First-principles data

Ru₂Si₃ (Pbcn) was studied in HSE06 with spin–orbit coupling, where its 600 K intrinsic carrier concentration equals 1.3e+15 per cm³ and its 900 K intrinsic carrier concentration equals 8.5e+16 per cm³.
Within HSE06 with spin–orbit coupling, Sr₂CaAsN (Imma) is found to have a 600 K intrinsic carrier concentration of 4.1e+14 per cm³ and a 900 K intrinsic carrier concentration of 3.2e+16 per cm³.
Within r2SCAN with spin–orbit coupling, K2Ba3Cu2Sb2S10 (C2/m) (remark: The undoped crystal's own electrons and holes change the coefficient by 10 μV/K or more up to 10¹⁸ per cm³ at 900 K, and the second set's often at heavier doping and lower temperature too. Those values hang on the gap, and on giving electrons and holes the same relaxation time. r2SCAN usually makes a gap too narrow. HSE06 gives these bands a gap of 2.23 eV) is found to have a 900 K intrinsic carrier concentration of 6.8e+16 per cm³.
CdI2-type ZrSe₂ was studied in r2SCAN with spin–orbit coupling (remark: The undoped crystal's own electrons and holes change the coefficient by 10 μV/K or more up to 10¹⁹ per cm³ at 600 K and up to 10¹⁹ at 900 K, and the second set's often at heavier doping and lower temperature too. Those values hang on the gap, and on giving electrons and holes the same relaxation time. r2SCAN usually makes a gap too narrow. HSE06 gives these bands a gap of 0.80 eV), where its 300 K intrinsic carrier concentration equals 2.5e+15 per cm³, its 600 K intrinsic carrier concentration equals 9.4e+17 per cm³ and its 900 K intrinsic carrier concentration equals 9.3e+18 per cm³.
Ag₃AsS₄ (P-43n) was studied in r2SCAN with spin–orbit coupling (remark: The undoped crystal's own electrons and holes change the coefficient by 10 μV/K or more up to 10¹⁸ per cm³ at 600 K and up to 10¹⁹ at 900 K, and the second set's often at heavier doping and lower temperature too. Those values, of which some even have their sign reversed, hang on the gap, and on giving electrons and holes the same relaxation time. r2SCAN usually makes a gap too narrow. HSE06 gives these bands a gap of 1.38 eV), where its 600 K intrinsic carrier concentration equals 8.6e+16 per cm³ and its 900 K intrinsic carrier concentration equals 1.6e+18 per cm³.
Within HSE06 with spin–orbit coupling, MoSeS (P-3m1) is found to have a 600 K intrinsic carrier concentration of 6.8e+14 per cm³ and a 900 K intrinsic carrier concentration of 7.8e+16 per cm³.
Within r2SCAN with spin–orbit coupling, SrAu2GeSe4 (I222) (remark: The undoped crystal's own electrons and holes change the coefficient by 10 μV/K or more up to 10¹⁸ per cm³ at 900 K, and the second set's often at heavier doping and lower temperature too. Those values hang on the gap, and on giving electrons and holes the same relaxation time. r2SCAN usually makes a gap too narrow. HSE06 gives these bands a gap of 1.11 eV) is found to have a 600 K intrinsic carrier concentration of 3.6e+16 per cm³ and a 900 K intrinsic carrier concentration of 7.1e+17 per cm³.
Within r2SCAN with spin–orbit coupling, SnTeSe₄ (C2/m) (remark: The undoped crystal's own electrons and holes change the coefficient by 10 μV/K or more up to 10¹⁸ per cm³ at 300 K, up to 10¹⁹ at 600 K and up to 10²⁰ at 900 K, and the second set's often at heavier doping and lower temperature too. Those values, of which some even have their sign reversed, hang on the gap, and on giving electrons and holes the same relaxation time. r2SCAN usually makes a gap too narrow. HSE06 gives these bands a gap of 0.47 eV) is found to have a 300 K intrinsic carrier concentration of 2.6e+17 per cm³, a 600 K intrinsic carrier concentration of 7.3e+18 per cm³ and a 900 K intrinsic carrier concentration of 3.2e+19 per cm³.
Zn₃In₂S₆ (P3m1) was studied in HSE06 with spin–orbit coupling, where its 600 K intrinsic carrier concentration equals 2.2e+16 per cm³ and its 900 K intrinsic carrier concentration equals 4.5e+17 per cm³.
Within r2SCAN with spin–orbit coupling, Cu₂GeTe₃ (Imm2) (remark: The undoped crystal's own electrons and holes change the coefficient by 10 μV/K or more up to 10²¹ per cm³ at 300 K, up to 10²¹ at 600 K and up to 10²¹ at 900 K, and the second set's often at heavier doping and lower temperature too. Those values, of which some even have their sign reversed, hang on the overlap, and on giving electrons and holes the same relaxation time. r2SCAN can close a real gap) is found to have a 300 K intrinsic carrier concentration of 3.2e+20 per cm³, a 600 K intrinsic carrier concentration of 3.6e+20 per cm³ and a 900 K intrinsic carrier concentration of 4.3e+20 per cm³.
Sr2CaBi2 (P-3m1) was studied in r2SCAN with spin–orbit coupling (remark: The undoped crystal's own electrons and holes change the coefficient by 10 μV/K or more up to 10¹⁸ per cm³ at 600 K and up to 10¹⁹ at 900 K, and the second set's often at heavier doping and lower temperature too. Those values hang on the gap, and on giving electrons and holes the same relaxation time. r2SCAN usually makes a gap too narrow. HSE06 gives these bands a gap of 0.32 eV), where its 300 K intrinsic carrier concentration equals 1.1e+15 per cm³, its 600 K intrinsic carrier concentration equals 2.5e+17 per cm³ and its 900 K intrinsic carrier concentration equals 2.6e+18 per cm³.
Within r2SCAN with spin–orbit coupling, beta-K₂Te₂ (remark: The undoped crystal's own electrons and holes change the coefficient by 10 μV/K or more up to 10¹⁹ per cm³ at 900 K, and the second set's often at heavier doping and lower temperature too. Those values hang on the gap, and on giving electrons and holes the same relaxation time. r2SCAN usually makes a gap too narrow. HSE06 gives these bands a gap of 1.19 eV) is found to have a 600 K intrinsic carrier concentration of 3.1e+16 per cm³ and a 900 K intrinsic carrier concentration of 7.4e+17 per cm³.